With HSE06 ΔSCF on r2SCAN geometries, we obtain for Al on Si's site next to a vacancy of C in 4H-SiC [P63mc] (4H polytype, charge -1, on the C site with 4 Si at 1.88 to 1.90 Å and the Si site with 4 C at 1.88 to 1.89 Å, atom: Al with 3 C at 1.97 to 2.04 Å, part of the defect) (remark: such values missed their lab check, which had only other elements; the ground state's spin is unsure) an Al 2p core-level binding energy shift relative to substitutional Al on the Si site in charge state -1 of 0.71 eV.
Calculations on potassium tantalate [Pm3̄m] (cubic perovskite, ideal tensile test along [110], cell free to relax under zero stress in the other components) with r2SCAN (remark: run without spin, though a magnetic state lies lower at the highest stress; past the first instability in r2SCAN) yield a shortest K–O bond length at peak stress among bonds present in the unstrained crystal of 2.69 Å, a max. K-O interatomic distance at max. stress (zero-strain neighbor list) of 3.88 Å, a shortest Ta–O bond length at peak stress among bonds present in the unstrained crystal of 1.94 Å and a max. Ta-O interatomic distance at max. stress (zero-strain neighbor list) of 2.36 Å.
Calculations on an In atom (bonded to 6 O at 2.09 to 2.24 Å) in a-InGaO (In:Ga = 1:1) (pristine structure from quench run 5) with r2SCAN (remark: such values missed their lab check, which had only other elements; a learned potential made the glass) yield a nuclear quadrupole interaction constant C_Q(¹¹⁵In) of -165 MHz and a quadrupolar asymmetry of 0.29.
Calculations on the reaction Ru(C6H6)(tmm)* → Ru(tmm)* + C6H6* on Ru(0001) precovered with 10.1 O per nm² (1.59 nm² cell, tmm: trimethylenemethane) with RPBE//rev-vdW-DF2 (remark: the path may rise further; only an estimate, as no saddle converged) yield a TS energy vs. gas-phase reactant of 1.00 eV.
Calculations on SiH2(NHtBu)2 adsorbed on Si(111), with one Cl on each top Si atom (molecularly adsorbed at 0.65 per nm²) with r2SCAN+rVV10 yield a q_ads (Bader, net) of 0.03 e and an adsorbate-induced shift of the vacuum level of 0.08 eV.
With r2SCAN+rVV10, we obtain for (Li, Y) co-doped layered hexagonal ZnO with 4.17% Li and 4.17% Y on the cation sites, layers held flat (relaxed lattice parameters and positions (zero stress), one Zn₄₄Li₂Y₂O₄₈ SQS, no configurational averaging) an effective coordination number around Zn of 4.3, an average bond distance of Zn to its bonded neighbors of 2.022 Å, an effective coordination number around Li of 4.1, an average bond distance of Li to its bonded neighbors of 2.045 Å, an effective coordination number around Y of 4.8 and an average bond distance of Y to its bonded neighbors of 2.169 Å.
With PBEsol on r2SCAN geometries, we obtain for Ag migration by the interstitial mechanism in VN [P-6m2] (remark: not checked against measurements) an E_int − E_min, with E_int for the true interstitial and E_min for the lowest-energy form, on a host site of 0.89 eV.
Calculations on a vacancy of Ge next to interstitial O in diamond-cubic Ge [Fd-3m] (net spin 0 μB at charge 0 and 1 μB at charge -1) with HSE06 yield a (0/-1) acceptor level above the valence band of 0.33 eV and a (0/-1) acceptor level below the conduction band of 0.46 eV.
Calculations on copper thermal ALD on Cu(111), metal precursor [CuCl]3, co-reactant SiH(CH₃)₃ (doses: 10 Pa for 2 s then 100 Pa for 10 s, with 5 s purges) with a mean-field microkinetic model on rev-vdW-DF2 (worse than guessing on published processes) (remark: this model missed its lab check; growth may be false or begin too cold, as the functionals may put it too far downhill; self-limited growth) yield a net Cu deposition per ALD cycle at 100 °C of 1.8 atoms/nm², a net Cu deposition per ALD cycle at 200 °C of 7.2 atoms/nm² and a net Cu deposition per ALD cycle at 300 °C of 9.4 atoms/nm².
With r2SCAN, we obtain for Naᵢ migration in hafnium carbide [Fm3̄m] (remark: not checked against measurements) a barrier to long-range 3D migration of 1.18 eV and a solution energy at the highest saddle point, relative to bulk Na of 9.87 eV.
Calculations on a C atom (in C5H13AlO; bonded to 3 H and Al; one of 2 alike) of reacted AlMe2(OiPr) (turned into C5H14AlO2 (with OH from the slab, on Si)) on Si₀.₅Ge₀.₅(100) with OH and H coadsorbed at the Si and Ge sites, respectively, of every dimer, on alternate sides of the row (areal coverage of 0.82 per square nanometer) with r2SCAN+rVV10 (remark: one random arrangement of the alloy; other products may be lower) yield a shortest C–H bond length of 1.09 Å, a maximum C–H bond length of 1.10 Å, a d_C-Al of 1.96 Å and a height h above the top non-H atom of the adsorbate-free slab of 3.1 Å.
With binary-encounter-Bethe (BEB) theory on G0W0 levels//ωB97X-D3(BJ), we obtain for gaseous Mo(iPr)F5 (name: pentafluoro(isopropyl)molybdenum) (remark: not checked against measurements) a maximum total electron ionization cross section σ_max of 18.3 Å² and an electron energy at the peak of the ionisation cross section of 98 eV.
With HSE06, we obtain for N replacing Si near the interface of Si₃N₄ on Si(001) (2.1 angstroms inside the silicon from interface 1) (remark: one site in one model; one charge is only metastable; includes a wider rearrangement of the stack; this method missed its lab check) an E(-1/-2) − EV, with EV of Si of 1.22 eV.
Calculations on a free-standing (100) film of 6 cation layers cut from non-polar orthorhombic (Pbcn) HfO2 (indexed on a 4.9 × 5.7 × 5.2 Å cell, at -3% biaxial strain, bare) with one-shot HSE06 on r2SCAN+rVV10 orbitals and geometries (remark: not checked against measurements; it may have no barrier to the lower form; only metastable) yield a surface formation energy (mean of both faces, relative to the equally strained crystal) of 2.2 J m⁻² and an excess energy over the strain-free bulk monoclinic polymorph (P21/c) of 752.0 meV per cation.
Calculations on the reaction 1/2 S2(g) → S(surface) on ZrN (100) surface, bare before adsorption, with 19.1 × 10¹⁴ S atoms/cm² adsorbed (surface unit cell of 0.84 nm²) with r2SCAN+rVV10 (remark: not checked against measurements; a rebuilt layer, which a real surface needn't reach; the slab may be too thin) yield a mean energy of reaction for building up this coverage from zero of -1.50 eV and an avg. reaction energy, initial coverage 14.3 nm⁻², final coverage as stated of -0.58 eV.
With r2SCAN, we obtain for an O atom (bonded to 1 In and 2 Ga at 1.85 to 2.08 Å) in a-InGaZnO (In:Ga:Zn = 1:2:1) (pristine structure from quench run 5) (remark: such values missed their lab check; a learned potential made the glass) an oxygen-17 quadrupolar coupling C_Q of 6.37 MHz and a quadrupolar asymmetry of 0.53.
Calculations on the elementary step Mo(OH)Cl₄* + H* → MoCl₄* + H₂O* on β-Mo₂N(001) with mixed Mo/N termination with optB88-vdW//rev-vdW-DF2 (remark: the same calculation in rev-vdW-DF2 missed its lab check; only an estimate, as no saddle converged) yield an activation barrier with respect to the separately adsorbed reactants of 1.80 eV.
With PBEsol on r2SCAN geometries, we obtain for Si-for-Ru substitution in amorphous Ru₅₀Ti₅₀ (averaged over sites) (remark: not checked against measurements; a learned potential made the glass) an E_sub (vs. bulk Si and bulk Ru) of -1.17 eV.
Calculations on an extra Pt atom in hydrogenated amorphous silicon nitride (SiN:H) with 20% H (charge +3, mean over cells' lowest sites) with r2SCAN (remark: the glass is a bond-switching model; charge or spin leaves the guest in some cells; the guest binds to a flaw of the glass in some cells) yield a QB(Pt) of -0.08 e and a total magnetisation of 1 μ_B.
With r2SCAN, we obtain for the (N_O–Sc_Hf) defect complex in HZO [Pc] (polar orthorhombic phase, Hf and Zr in alternate (001) planes, charge +2, at a 3-fold site of O, C1 symmetry, local vibrational mode: the only one) (remark: its lab check passed, but had no case like this) a harmonic wavenumber ν̃ of 932 cm-1 and a harmonic LVM frequency (defect nitrogen as ¹⁵N instead of ¹⁴N) of 912 cm-1.
With harmonic transition-state theory on r2SCAN+rVV10//rev-vdW-DF2, we obtain for the reaction Co(acac)2* → Co(acac)* + acac* on Al/Co-terminated CoAl(110) (acac: acetylacetonate) (remark: the same calculation in rev-vdW-DF2 missed its lab check on barriers; the energy of spin polarization is rev-vdW-DF2's; may be bound too weakly, as this method favours another spin; the slab's lower magnetic state isn't used) a log10 of the reactive sticking probability at 300 °C of 0.0.
With HSE06-D3(BJ)//r2SCAN+rVV10, we obtain for the etch step (*O)3SiF + HCl(g) → (*O)2SiClF + *OH (HCl breaking the Si-O back bond) on (101) face of α-cristobalite SiO₂ carrying 4.9 NH₂ per nm² (1.63 nm² supercell) (remark: not checked against measurements; a proton is already shared or passed in the adsorbed state; the surface is metastable, as it has a lower form) an E_ads of the reactant (negative if bound) of -0.72 eV.
Calculations on the etch step *GaCl2 + *N + HF(g) + HF(g) → *GaCl2-F + *N-H + HF(g), where F is shared with Ga and Ga (HF splitting its H-F bond over GaCl2 and N, with a second HF as the proton's relay) on GaN(0001), with three Cl for every four top Ga atoms (1.05 nm² cell) with r2SCAN+rVV10 (remark: not checked against measurements; other bonds change too; the polar slab has an unscreened field) yield a best-site net reaction energy including product desorption, relative to the separated reactants of 0.31 eV.
With PBEsol on HSE06 geometries, we obtain for the (Ti_Al–Y_Al) defect complex in aluminum nitride (charge -1, spin 1, about Cs symmetry, nucleus: Al with 4 N at 1.84 to 1.90 Å, 3.15 Å from the atom with the most spin, mean of 2 alike) (remark: the isotropic part lacks core polarization) an a_iso(²⁷Al) of 4.92 MHz and an axial part b of the aluminum-27 hyperfine interaction (A∥ = A_iso + 2b) of 0.50 MHz.
Calculations on an F atom (in F5Mo; bonded to Mo; F-Mo 1.85 Å; one of 2 alike) of reacted MoF6 (split into F5MoO (with O from the slab, on Zn) and F (on Zn)) on unfunctionalized (101̄0) face of ZnO in the wurtzite structure (areal coverage of 0.75 per square nanometer) with r2SCAN on r2SCAN+rVV10 geometries (remark: other products may be lower; less sure, as electrons probably drifted into a level that the hole pulls down) yield a final-state Bader charge of F, including the core-hole charge of 0.05 e and a Bader electron gain ΔN of the adsorbate in response to core ionization (overestimates the transferred charge) of 0.26.
With LAK ΔSCF on r2SCAN geometries, we obtain for a Zn atom (neighbours O at 1.91, 2.02, 2.09, 2.10 and 2.37 Å; nearest metal In at 2.99 Å) in a-InGaZnO (In:Ga:Zn = 4:1:1) (pristine structure from quench run 5) (remark: not checked against measurements; a learned potential made the glass) a Zn 2p core-level shift (CLS) from the mean Zn binding energy in the pristine film of -0.18 eV.
With HSE06 on r2SCAN+rVV10 geometries, we obtain for polar orthorhombic ZrO₂ (space group Pca2₁) ((101) orientation, +3% biaxial strain, uniform P reversal, SA pathway (O across the cation planes) via Pbcm) a theoretical band-gap energy (at the transition state) of 5.3 eV.
Calculations on Ir on Bi's site in Aurivillius-phase SrBi2Ta2O9 [Cmc21] with HSE06 (remark: spin-orbit coupling matters here, and is left out; less sure for a partly filled d or f shell; the carriers may be the host's own; a charge may not be stable; the host's gap is unsure) yield a (+4/+3) transition level above the valence band of 0.73 eV and a (+4/+3) transition level below the conduction band of 3.03 eV.
With r2SCAN+rVV10, we obtain for a C atom (in C5O5W; bonded to O and W; one of 2 alike) of reacted W(CO)6 (split into C5O5W (on Pd) and CO (on Pd)) on bare Pd(111) surface (areal coverage of 0.95 per square nanometer) (remark: other products may be lower) a d_C-O of 1.15 Å, a d_C-W of 2.05 Å and a height h above the top non-H atom of the adsorbate-free slab of 2.5 Å.
With ωB97M-V/SMD//B3LYP-D4, we obtain for the oxidation of the Si–Si bond in the silicon cluster model SiF₃–Si(OH)₃ by aqueous peracetic acid (3 additional explicit water molecules, 1 M etchant, stepwise oxidation) (remark: this method missed its lab check) a Gibbs energy of activation at 25 °C taken as the largest increase from the reactants or any preceding minimum of 35.2 kJ/mol, a decadic logarithm of the Eyring–Polanyi rate per bond in s⁻¹ at 25 °C with etchant at 1 mol dm⁻³ of 6.6 and a log_10 of the per-bond second-order Eyring rate constant (M⁻¹ s⁻¹) at 25 °C in the dilute limit of 6.6.
With ωB97M-V/SMD//B3LYP-D4, we obtain for the aqueous cleavage of the Si-Si bond of SiH2(SiH3)-SiH3 (a cluster model of silicon) by OH⁻ (no further explicit waters, etchant at 1 mol/L, associative path) (remark: this method missed its lab check; no saddle was found, so a constrained structure stands in for it; with so few waters the separated reactants lie too high, so the etchant seems too reactive) a Gibbs free energy of TS2 (Si–Si bond cleavage) relative to the separated reactants at 25 °C of -5.2 kJ/mol.
Calculations on an In atom (bonded to 5 O and 1 H; to 5 O without the defect; 2.01 Å from the defect) at an O vacancy holding one H (charge +1; as H on metal; the missing O was bonded to 2 In, 1 Ga and 1 Zn; nearest metals In at 2.0 Å, In at 2.1 Å, Ga at 2.7 Å, Zn at 2.9 Å and Zn at 3.0 Å) in a-InGaZnO (In:Ga:Zn = 3:2:1) with r2SCAN (remark: such values missed their lab check, which had only other elements; a learned potential made the glass) yield a nuclear quadrupole interaction constant C_Q(¹¹⁵In) of -147 MHz and a quadrupolar asymmetry of 0.67.